crystal  case  functional  remark  result
amorphous InGaZnO4 cooled from the melt at 3 K/ps  Zn atom (bonded to 3 O; to 4 O without the defect; 1.64 Å from the defect) at an O vacancy (charge 0; the missing O was bonded to 2 In and 1 Zn; nearest metals Zn at 1.6 Å, In at 1.9 Å, In at 1.9 Å, Ga at 3.3 Å and Zn at 3.6 Å)  r2SCAN  such values missed their lab check; a learned potential made the glass  quadrupole coupling C_Q of ⁶⁷Zn 17.6 MHz; field-gradient asymmetry η 0.35
amorphous SiO2 surface with 2.1 trimethylsiloxy and 2.1 OH groups per nm²  band of the O-H stretch of hydrogen-bonded OH bonded to Si (one mode per cell), 1.5 nm² supercell  rev-vdW-DF2  not checked against measurements; one small patch, and a learned potential made the glass  infrared intensity (per cell, field normal to the surface) 29 km/mol